DFT results

Q: What does ωB97M-V//ωB97X-D3(BJ) give for gaseous AlCl2(OCH2CF3) (name: dichloro(2,2,2-trifluoroethoxo)aluminium)?
A: The O 2p share of the orbital emptied by vertical ionization is 51 %, the Cl 3p share of the orbital emptied by vertical ionization is 36 %, the H 1s share of the orbital emptied by vertical ionization is 7 % and the root-mean-square radius of the orbital emptied by vertical ionization is 2.1 Å.

Task: estimate the PBEsol result for the asymmetric 33.6° grain boundary (-2 -13 5)/(-3 -3 2) (Σ33) in bcc Ta (remark: not checked against measurements; a lower structure may exist).
Answer: grain boundary energy 1.44 J/m²

Task: estimate the optB88-vdW//rev-vdW-DF2 result for the elementary step Mo(NH)F₅* → MoF₅* + NH* on the Mo/N termination of β-Mo₂N(001) (remark: this method puts whole depositions too far uphill).
Answer: reaction energy (each species adsorbed separately) -1.90 eV

Task: estimate the rev-vdW-DF2 result for gaseous Al2(C6H12NO)2(Me)4 in the saturated vapor over solid Al2(C6H12NO)2(Me)4 (C6H12NO has SMILES CC([O-])=NC(C)(C)C) (molecular crystal, space group C2) (remark: this method missed its lab check on differences between like compounds; melting and decomposition are ignored; this method overstates metal-organics' vapor pressures, on average over tenfold; this functional's sublimation energies depend on the pseudopotentials).
Answer: mole fraction (at the temperature where the vapor pressure is 1 Torr) 0.0037

Task: estimate the DD-PBE0 on HSE06 geometries result for the (Si_Ga + Va_Ga) complex in beta-Ga₂O₃ (charge -1, spin 1/2, on the Ga site with 4 O at a mean 1.84 Å and the Ga site with 4 O at a mean 1.84 Å, about Cs symmetry, nucleus: O with 3 Ga at 1.84 to 1.95 Å, 2.47 Å from the atom with the most spin) (remark: this charge is never the stable one).
Answer: isotropic ¹⁷O hyperfine coupling a -10.8 MHz, axial ¹⁷O hyperfine coupling b (A∥ = a + 2b) -8.10 MHz, quadrupole coupling eQVzz/h of ¹⁷O 5.79 MHz and net spin on the atom (in its Voronoi cell) 0.043 electrons

Task: estimate the transition-state theory on optB88-vdW//r²SCAN+rVV10 result for the reaction MoO2Cl2 → MoOCl2* + O* at a full inhibitor layer of N,N-dimethylaniline (bound by PhNMe2 → C8H10N* + ½ H2; 2.0 per nm²) on clean (110) facet of Mo (1.54 nm² cell, gas at 10 Pa) (remark: not checked against measurements; an unconfirmed saddle; the product can fall back, so it assumes a further step that takes 1 s; with estimated vibrations).
Answer: log10 of the net rate per site in s⁻¹, ignoring competing reactions (250 °C) -4.5, log10 of the net rate per site in s⁻¹, ignoring competing reactions (400 °C) -3.5 and log10 of the net rate per site in s⁻¹, ignoring competing reactions (550 °C) -2.9

Q: What does B3LYP-D4/C-PCM give for F⁻-mediated hydrolysis of the Si–Ge linkage in the SiGe model compound SiH₂(GeH₃)-GeH₃ under aqueous conditions (3 further explicit waters, etchant at 1 mol/L, direct path with no adduct) (remark: this method missed its lab check; ωB97M-V's barriers for Ge and SiGe are far above those from measured etch rates)?
A: The Gibbs energy rise at 25 °C (between the two points that set ωB97M-V's barrier) is 88.6 kJ/mol.

Task: estimate the PBEsol on HSE06 geometries result for the model's 18 O atoms bonded to four Hf in the amorphous HfO2 in a stack of HfO₂ on the In-terminated (001) face of InAs (remark: atoms' shifts narrowly missed their lab check; one small model of the interface).
Answer: mean initial-state O 1s binding-energy shift (relative to the mean line inside the amorphous HfO2) 0.24 eV, lowest initial-state O 1s binding-energy shift (relative to the mean line inside the amorphous HfO2) -0.28 eV and highest initial-state O 1s binding-energy shift (relative to the mean line inside the amorphous HfO2) 0.54 eV

Task: estimate the r²SCAN + T-matrix and Boltzmann transport result for In on Sn's site in rutile SnO2 [P42/mnm] (charge -1, no free-carrier scattering, 1e20 defects/cm³, averaged over directions) (remark: this method missed its lab check on dopants that give free carriers).
Answer: lattice thermal conductivity at 300 K (with only the defect's mass change) 47.1 W/(m K)

Q: What does PBE0-D3(BJ)//ωB97X-D3(BJ) give for Re⁺ production in the gas phase through e⁻ + ReO → Re⁺ + O + 2e⁻ (remark: not checked against measurements; a ground state's spin is unsure; lacks the spin-orbit correction)?
A: The thermochemical threshold energy at 0 K is 12.44 eV.

Q: What does optB88-vdW//PBE0-D3(BJ) give for the gas-phase reaction Ru(hfac)2(CO)2 → Ru(hfac)(CO)2 + hfac (hfac: hexafluoroacetylacetonate) (remark: not checked against measurements)?
A: The reaction enthalpy at 298 K is 358.3 kJ/mol.

Task: estimate the RPBE on rescaled r²SCAN geometries result for decohesion at a (111) layer of manganese atoms substituting for copper in Cu [Fm-3m, #225] (4.52 Mn per nm² or 1 per 4 primitive cells of the plane, neutral cell, cut between atomic planes 2.06 Å apart) (remark: not checked against measurements).
Answer: relaxed work of separation (both faces together) 2.22 J/m²

Task: estimate the scalar-relativistic PBE0 result for the rubidium–gold neutral-atom pair in isolation (lowest electronic state found, head-on collision, by centre-of-mass energy) (remark: not checked against measurements).
Answer: distance of closest approach (at 1 eV) 2.073 Å, distance of closest approach (at 3 eV) 1.949 Å, distance of closest approach (at 10 eV) 1.725 Å, distance of closest approach (at 30 eV) 1.479 Å, distance of closest approach (at 100 eV) 1.199 Å and distance of closest approach (at 300 eV) 0.958 Å

Task: estimate the a collision-limit estimate on r²SCAN-D4//PBE0-D3(BJ) with Lindemann falloff result for the gas-phase reaction Al(iPr-amd)(C2H5)2 → Al(C2H5)2 + iPr-amd (iPr-amd: N,N'-diisopropylacetamidinate) (remark: not checked against measurements).
Answer: log10 of an upper bound on the rate constant in s⁻¹ (300 °C, in 100 Pa of N2) -23.1

Task: estimate the ωB97X-D3(BJ) result for gaseous AsH(OMe)⁺ (singlet, cation of: hydrido(methoxo)arsenic).
Answer: Hirshfeld charge on the As atom 0.79 e, Hirshfeld charge on the lone H on the central As 0.04 e and Hirshfeld charge on the methoxo ligand 0.17 e

Q: What does optB88-vdW//rev-vdW-DF2 give for cyclo[C(CH₂CH₃)(SiI₃)CHCHCHCH] on the Ni termination of δ-Ni₂Si(100) (cell axes b < a < c) (remark: the same calculation in rev-vdW-DF2 missed its lab check on binding energies)?
A: The harmonic free energy of adsorption at 10 Pa (200 °C) is -0.45 eV, the harmonic free energy of adsorption at 10 Pa (300 °C) is -0.11 eV and the harmonic free energy of adsorption at 10 Pa (400 °C) is 0.21 eV.

Task: estimate the r²SCAN-D4//ωB97X-D3(BJ) result for the gas-phase ion-pair formation e⁻ + SiCl2(OMe2) → SiCl2⁻ + Me2O⁺ + e⁻ (remark: not checked against measurements).
Answer: thermochemical threshold energy at 0 K 8.79 eV

Q: What does transition-state theory on HSE06-D3(BJ)//r²SCAN+rVV10 give for the reaction O-H* + MoO2Cl2 → O-MoO2Cl* + HCl at a full inhibitor layer of bis(dimethylamino)dimethylsilane (bound by SiMe2(NMe2)2 + H* → SiC4H12N* + C2H7N; 2.1 per nm²) on amorphous SiO2 with 4.1 OH per nm² (1.45 nm² cell, gas at 10 Pa) (remark: not checked against measurements; one patch of a glass that a learned potential made; the slab has a lower form; with estimated vibrations)?
A: The log10 of the net rate per site in s⁻¹, ignoring competing reactions (250 °C) is -1.0, the log10 of the net rate per site in s⁻¹, ignoring competing reactions (400 °C) is -0.9 and the log10 of the net rate per site in s⁻¹, ignoring competing reactions (550 °C) is -0.8.

Task: estimate the r²SCAN+rVV10 result for a loss peak (mostly the Si-H stretch of SiH bonded to Ge and two Si) in the infrared difference spectrum (after less before, reacting groups only, field normal to the surface, 20 cm-1 line width) of the step GeH3* → GeH* + H2(g) (at two bonded surface atoms (Ge-GeH3 and Ge-H)) on Si(110) with adsorbed H covering the rest of the surface (1.3 nm² cell) (remark: not checked against measurements; this method's intensities are noisy on Si and Ge, and weak ones by twofold or more; the product may have lower forms).
Answer: infrared intensity lost (per cell, as that of one line of the same height) 8.5 km/mol

Task: estimate the r2SCAN result for S_Ge in alpha-Ge (at the measured lattice, charge +2, Td symmetry).
Answer: mean distance from S to 4 Ge neighbours (for the defect's S, 64-site cell, one k-point) 2.522 Å and net spin moment 0 μB

Task: estimate the transition-state theory on ωB97M-V//r²SCAN+rVV10 result for the reaction O-H* + SiH3(NSi2H6) → O-SiH3* + disilazane (first ligand exchange) on hydroxylated monoclinic HfO2(-111), with 2.3 terminal OH and 2.3 bridging OH per nm² (1.31 nm² cell) (remark: r2SCAN+rVV10 missed its lab check on barriers; other bonds change too; the products lie above the transition state).
Answer: log10 of the rate of crossing the barrier in s⁻¹ (from the gas at 1 Torr, per free site, 300 °C) 3.8 and log10 of the rate of crossing the barrier in s⁻¹ (from the gas at 1 Torr, per free site, 400 °C) 3.1

Task: estimate the HSE06 on r²SCAN geometries result for a Ga atom (bonded to 4 O; 2.59 Å from the defect) at interstitial H (charge +1; as a hydroxyl; nearest metals In at 2.6 Å, Ga at 2.6 Å, In at 2.8 Å, In at 3.1 Å and In at 3.1 Å) in amorphous InGaZnO_x (In/Ga/Zn molar ratio 3/2/1) (remark: such values missed their lab check; a learned potential made the glass; includes a lasting rearrangement of the glass).
Answer: quadrupole coupling C_Q of ⁷¹Ga 19.2 MHz

Task: estimate the r2SCAN result for interstitial H in amorphous In-Ga-Zn oxide (In:Ga:Zn = 1:4:1) (mean over O sites bonded to 1 In + 3 Ga) (remark: a learned potential made the glass; not checked against measurements).
Answer: energy relative to the average O site (charge +1) 0.25 eV

Task: estimate the HSE06 result for P_O in alpha-quartz GeO₂.
Answer: distance from the P atom to its nearest neighbour, O (charge +5) 1.55 Å, displacement of the P atom from the lattice site (charge +5) 1.22 Å, distance from the P atom to its nearest neighbour, O (charge +4) 1.51 Å, displacement of the P atom from the lattice site (charge +4) 2.16 Å, distance from the P atom to its nearest neighbour, O (charge +3) 1.55 Å and displacement of the P atom from the lattice site (charge +3) 0.85 Å

Task: estimate the r²SCAN+rVV10 result for wurtzite ZnO with 50% Mg on the cation sublattice ((0001) film at +1% biaxial strain, one quasi-random Zn24Mg24O48 cell, lowest unconstrained path found for polarization reversal in 48 formula units) (remark: not checked against measurements).
Answer: switching barrier 53.5 meV per formula unit

Task: estimate the rev-vdW-DF2 result for the reaction AlH3(N(CH3)3)* → AlH3* + N(CH3)3* on Al-terminated γ-TiAl(110) (remark: this method puts whole depositions too far uphill).
Answer: reaction energy (each species adsorbed separately) 0.22 eV

Task: estimate the transition-state theory on optB88-vdW//r²SCAN+rVV10 (no better than guessing on published processes) result for the initial uptake of HfCl4 with no inhibitor on bare Cu(111) surface versus the β-Si₃N₄(0001) surface with 6.0 OH per nm² and 6.0 NH per nm² (precursor at 10 Pa) (remark: r2SCAN+rVV10 missed its lab check on sticking probabilities; first steps on ideal surfaces, not a film's selectivity; the limits are for a further step that takes 1 s or no time; the slab has a lower form; this approach missed its lab check on selectivity; uptake on hydroxylated Si3N4 may be too low).
Answer: lower limit of log10 of the uptake rate on Cu(111) over that on hydroxylated Si3N4 (150 °C) -8.1, lower limit of log10 of the uptake rate on Cu(111) over that on hydroxylated Si3N4 (250 °C) -9.6, lower limit of log10 of the uptake rate on Cu(111) over that on hydroxylated Si3N4 (350 °C) -4.6, upper limit of log10 of the uptake rate on Cu(111) over that on hydroxylated Si3N4 (150 °C) 6.5, upper limit of log10 of the uptake rate on Cu(111) over that on hydroxylated Si3N4 (250 °C) 6.2 and upper limit of log10 of the uptake rate on Cu(111) over that on hydroxylated Si3N4 (350 °C) 6.0

Task: estimate the rev-vdW-DF2//r²SCAN+rVV10 result for a neutral Si atom on In's site in clean InP(001)-2×4 with mixed dimers (2.77 nm² cell) (remark: r2SCAN+rVV10 missed its lab check).
Answer: segregation energy from the sixth atomic layer to the top atomic layer (negative if favourable) 0.28 eV, segregation energy from the sixth atomic layer to the second atomic layer (a fourfold site next to one cation) (negative if favourable) -0.21 eV, segregation energy from the sixth atomic layer to the second atomic layer (a fourfold site next to two cations) (negative if favourable) -0.06 eV, segregation energy from the sixth atomic layer to the second atomic layer (a threefold site next to one cation) (negative if favourable) 0.12 eV and segregation energy from the sixth atomic layer to the fourth atomic layer (negative if favourable) -0.38 eV

Q: What does ωB97M-V without VV10//ωB97X-D3(BJ) give for gaseous Si(SiH3)Cl2 (name: dichloro(silyl)silicon)?
A: The dipole moment is 1.55 D.

Q: What does r²SCAN on PBEsol geometries give for randomly distributed Ru vacancies in RuAl [Pm-3m, #221] (6.1 per 100 lattice sites, or 12% of the Ru sites)?
A: The rough share of the projected density of states at the Fermi level (on Ru) is 100 % and the rough share of the projected density of states at the Fermi level (on Al) is 0.0 %.

Task: estimate the r²SCAN+rVV10 result for a surface Al atom (bonded to 3 N, and to O of the adsorbate; level with the adsorbate-free surface's top heavy atom; one of 2 alike) beside reacted HCOOH (split into CHO2 (on Al) and H (on N)) on clean AlN(10-10) slab (coverage 1.08 per nm²) (remark: other products may be lower).
Answer: shortest bond length Al-N 1.80 Å, longest bond length Al-N 1.90 Å and bond length Al-O (to the adsorbate) 1.87 Å

Q: What does LDA give for a rutile TiO₂/HfO₂ (001) superlattice (2 and 2 cation planes in turn, stress-free, space group P-421m, the ideal rutile cell's axes a ≤ b) (remark: the same calculation in r2SCAN+rVV10 missed its lab check; functionals give different space groups; undoped rutile TiO2 comes out much too soft)?
A: The soft-mode frequency along a is 83 cm-1, the soft-mode frequency along b is 83 cm-1, the soft-mode frequency along c is 236 cm-1, the soft-mode share of the ionic permittivity along a is 0.16, the soft-mode share of the ionic permittivity along b is 0.16 and the soft-mode share of the ionic permittivity along c is 0.92.